formula & space group & case & experiment & method & remark & result \\
\hline
BaSi2 & P6/mmm & - & BaSi2 (orthorhombic BaSi2 type, Pnma): band gap 1.3 eV (300 K, indirect) & PBEsol+U & - & theoretical energy gap 0.0 eV \\
VCr3B2 & Fmm2 & - & - & DFT-r2SCAN & doubtful: the cell and its end members may not have kept one structure & E_mix (ref. Cr2B and V2B, both I4/mcm) -2.089 meV/atom \\
La2AgAu & Amm2 & - & - & revTPSS & doubtful: it includes the strain energy of another functional's geometry & enthalpy of formation -0.4 eV/atom \\
Co2AlGe2 & P-3m1 & - & - & DFT-PBEsol & without LO-TO splitting & highest optical phonon frequency at Γ 359 cm-1 \\
ordered Sn0.5Ge0.5Se0.5Te0.5 & R3m & at 1.5 GPa & - & DFT-PBEsol & - & volume per atom 26 Å^3/atom \\
In2AlP2As & P3m1 & ε_biax = -4.5% in the (0001) plane & - & PET-MAD-S 1.6 (machine-learned potential) & - & volume per atom 23 Å^3/atom \\
Mg3Cu3In & R-3m & on the lattice of Mg3Rh3In & - & DFT-r2SCAN & - & average nearest-neighbor distance ⟨d_NN⟩ 2.683 Å; mean bond length between the Cu site and its 8 nearest neighbours 2.691 Å \\
Ti3RuCN3 & Pmm2 & - & - & DFT (LDA) & - & N(E) within ~0.2 eV of E_F 0.326 states/eV per atom \\
Sr2TeBrCl & P3m1 & - & - & optB88-vdW & - & theoretical energy gap 3.0 eV \\
MgZnPb2As4 & I-4 & -1.2% uniaxial strain along [100] & - & DFT-r2SCAN & without LO-TO splitting & highest optical phonon frequency at Γ 304 cm-1 \\
Lu2TaBiO8 & C2 & - & - & DFT-r2SCAN & - & lowest optical phonon frequency at Γ (imaginary shown as negative) 84.31 cm-1; average high-frequency dielectric constant 5.046; long-wavelength index of refraction (isotropic average) 2.246 \\
IrCuAl4 & P4/mcc & - & - & DFT-PBEsol & without LO-TO splitting & highest optical phonon frequency at Γ 353 cm-1 \\
Si2CGe & P3m1 & +2.4% biaxial strain in the (0001) plane, other dimensions held & - & DFT-r2SCAN & - & theoretical energy gap 0.0 eV \\
zircon-type ZrSiO4 & - & ε_biax = +1.5% in the (110) plane & unstrained ZrSiO4 (body-centred tetragonal, I41/amd): band gap 6.5 eV (approximate) & AM05 & - & theoretical energy gap 4.5 eV \\
Sn4SSe2Te & Cmmm & - & - & DFT-PBEsol & - & bulk modulus K 54 GPa \\
W3TaSi2C6 & P3m1 & - & - & DFT (LDA) & - & theoretical energy gap 0.0 eV \\
NaTaN2 & R-3m & at 10 GPa & - & GW (G0W0 from PBE) & - & theoretical minimum direct energy gap 2.757 eV \\
LaPtI & P-3m1 & ε_biax = +0.75% in the (0001) plane & - & MACE-MPA-0+D3(BJ) (machine-learned potential) & - & strain energy 0.736 meV/atom; average in-plane normal stress (+ tensile, − compressive) 0.493 GPa \\
Re3Si4 & I4/mmm & at 16 GPa & - & DFT-r2SCAN & - & volume per atom 12 Å^3/atom \\
Sc2SeS2 & Pm & - & - & DFT-r2SCAN & - & enthalpy of formation -2.1 eV/atom \\
BaLaPd2P2 & P-3m1 & at 3 GPa & - & DFT-HSE06 & - & volume per atom 22 Å^3/atom \\
NaCa2TaO5 & Immm & - & - & vdW-DF3-opt2 & without LO-TO splitting & highest optical phonon frequency at Γ 741 cm-1 \\
Ag2ZnSn & Cmmm & - & - & DFT-PBEsol & - & bulk modulus K 87 GPa \\
rhombohedral MoS2 & - & at 2 GPa & - & r²SCAN+D3(BJ) & - & theoretical energy gap 0.9 eV \\